| compound | symmetry | functional | remark | result | experiment |
|---|---|---|---|---|---|
| LiAgCuCl4 | Imma | r2SCAN meta-GGA | - | distance to the next valence band of its spin 0.00 eV | - |
| La4W3N10 | I4/mmm | r2SCAN meta-GGA | - | plasma frequency 1.64 eV; rms Fermi velocity 2.51 ×10⁵ m/s; resistivity times mean free path 72.9 ×10⁻¹⁶ Ω m²; lowest plasma frequency 0.44 eV; highest plasma frequency 1.98 eV; resistivity times mean free path along best axis 52.0 ×10⁻¹⁶ Ω m² | - |
| Rb2Co3Se4 | Fmmm | r2SCAN+rVV10 | - | volume 23.7 Å³/atom | - |
| La2ScPt4Zn3 | P-4m2 | r2SCAN meta-GGA | - | bulk modulus 113 GPa | - |
| Sr2Rh2Ga3 | C2/m | r2SCAN meta-GGA | - | mean Bader charge (Sr) 1.31 e; mean Bader charge (Rh) -1.15 e; mean Bader charge (Ga) -0.11 e | - |
| CdI2-type MgCl2 | - | r2SCAN+rVV10 | - | electron density of states mass 0.38 m_e; effective density of conduction states at 300 K 5.9e+18 per cm³; distance to the next conduction band 1.33 eV; hole mass 1.6 m_e; hole density of states mass 3.1 m_e; effective density of valence states at 300 K 1.4e+20 per cm³ | - |
| SrNi2GeN | Cmcm | r2SCAN meta-GGA | - | net magnetic moment 0.21 μB/atom | - |
| C10H16N2O8Pd | P1 | r2SCAN+rVV10 | - | electron density of states mass 17 m_e; effective density of conduction states at 300 K 1.7e+21 per cm³; distance to the next conduction band 1.06 eV; hole mass 15 m_e; hole density of states mass 10 m_e; effective density of valence states at 300 K 8.3e+20 per cm³ | - |
| Hg9(AsO4)4 | R3c | r2SCAN meta-GGA | - | mean Bader basin volume (Hg) 20.2 Å³; mean Bader basin volume (As) 8.0 Å³; mean Bader basin volume (O) 14.3 Å³ | - |
| Zr2ZnIn5 | Pbam | r2SCAN meta-GGA | - | interband ε2 (3 eV) 14; interband ε2 (5 eV) 13 | - |
| Y5RhGa2 | Pbam | r2SCAN meta-GGA | - | reflectance (450 nm) 42 %; reflectance (550 nm) 53 %; reflectance (633 nm) 55 %; reflectance (650 nm) 54 % | - |
| Ca8Pt2In | C2/m | r2SCAN meta-GGA | - | mean Bader charge (Ca) 1.18 e; mean Bader charge (Pt) -3.29 e; mean Bader charge (In) -2.87 e | - |
| Al2Si2O5(OH)4 | Cc | r2SCAN+rVV10 shifted to the HSE06 gap | - | refractive index at 589 nm (at 9° from a) 1.55; refractive index at 589 nm (along b) 1.56; refractive index at 589 nm (nearly perpendicular to the ab plane) 1.57 | refractive index = 1.56 (nacrite, at 589 nm, single value) |
| Pt9Cu2Ag | P4/mmm | r2SCAN meta-GGA | - | states at Fermi level with spin-orbit coupling 0.82 per eV per atom | - |
| Ba2BiO4 | I4/mmm | r2SCAN meta-GGA | - | mean Bader charge (Ba) 1.56 e; mean Bader charge (Bi) 2.18 e; mean Bader charge (O) -1.32 e | - |
| KLiPaS3 | Cmcm | r2SCAN shifted to the HSE06 gap | - | refractive index at long wavelengths 2.09; electronic permittivity 4.35; refractive index at 589 nm 2.17; birefringence at long wavelengths 0.176; birefringence at 589 nm 0.210; onset of direct absorption at 1 per μm 2.44 eV | - |
| Cs3K3MnCl8 | R-3m | r2SCAN+U+rVV10 | - | net magnetic moment 0.33 μB/atom | - |
| YRu4Sb12 | Im-3 | r2SCAN meta-GGA | - | mean Bader charge (Y) 1.76 e; mean Bader charge (Ru) -0.54 e; mean Bader charge (Sb) 0.03 e | - |
| C16H32Co3N6O16S2 | P-1 | r2SCAN+rVV10 | - | mean Bader charge (N) -1.12 e; mean Bader charge (H) 0.16 e; mean Bader charge (Co) 1.41 e; mean Bader charge (C) 0.66 e; mean Bader charge (O) -1.33 e; mean Bader charge (S) 4.06 e | - |
| NiZr2Te4 | Cm | r2SCAN+rVV10 | - | volume 26.0 Å³/atom | - |
| NiMnI6 | C2/m | r2SCAN+U+rVV10 | - | magnetisation 0.10 T; spin polarisation at Fermi level 2 % | - |
| Ca2CoNi3As4 | P-4m2 | r2SCAN meta-GGA | - | bulk modulus 107 GPa | - |
| Rh4Pt4In | I4/mmm | r2SCAN meta-GGA | metallic, and in good metals electrons carry most of the heat | bulk over shear modulus 2.45; longitudinal sound speed 4.80 km/s; transverse sound speed 2.47 km/s; mean sound speed 2.76 km/s; Debye temperature 333 K; minimum lattice thermal conductivity 0.89 W/(m K) | - |
| hexagonal Nd(OH)3 | - | r2SCAN shifted to the HSE06 gap | 4f levels left out | onset of direct absorption at 1 per μm 5.47 eV; calculated onset above band gap 0.06 eV; onset of direct absorption at 10 per μm 6.53 eV; direct absorption at 589 nm 0.00 per μm; efficiency of an ideal solar cell 0.5 μm thick by direct absorption 0.0 % | - |